First-principles data

tetragonal Zn$_2$OS (110) [No. 122], 8.7 Å film by WC (remark: doubtful: it includes the strain energy of another functional's geometry) => surface energy 0.8 J/m2
Ta [P63/mmc], (0001) surface, 5.0 Å film by DFT (PBEsol) => density of states within about 0.2 eV of the Fermi level 1.746 states/eV per atom
TiVN [P3m1] by PET-OMat-S (machine-learned potential) => volume 12 Å³/atom
rhombohedral SrNiSi$_2$ (11$\bar{2}$0) [No. 160], 7.8 Å film by r2SCAN meta-GGA => mean distance to the nearest neighbour 2.493 Å, distance between the film's outermost nuclei 6.465 Å, shortest distance between two atoms 2.248 Å
orthorhombic ordered Rb$_{0.5}$K$_{0.5}$Na$_{0.5}$Li$_{0.5}$Te [No. 25] by DFT (PBEsol) => volume 33 Å³/atom
Ba2CuGe3 [Fmmm], neutral Cu-on-Ge antisite (site 1 of 2), 24-atom cell, from the pure elements by PET-OMAD-S (machine-learned potential) => defect formation energy 1.4 eV
trigonal ZnO [No. 156], Cd at the Zn position (site 4 of 5), 1 in 15 by DFT (PBEsol) => substitution energy 1.1 eV
monoclinic YAgSnTe$_3$ (110) [No. 11], 7.6 Å film by DFT-LDA (remark: doubtful: it includes the strain energy of another functional's geometry) => surface energy 0.5 J/m2
monoclinic ordered In$_{0.25}$Ga$_{0.75}$P$_{0.75}$Sb$_{0.25}$ [No. 6] by DFT (PBEsol) => energy of formation -0.2 eV/atom
PtAg$_3$Zn$_4$, film, in (110) orientation,, about 8 Å thick, with Au for the outermost Ag by r2SCAN meta-GGA => work function 4.7 eV
monoclinic Ti$_3$Al$_7$ (110) [No. 12], 7.5 Å film by r2SCAN+rVV10 => work function 4.1 eV
rhombohedral Co$_3$Ga$_4$ [No. 166] by DFT (PBEsol) => density of states within about 0.4 eV of the Fermi level 0.719 states/eV per atom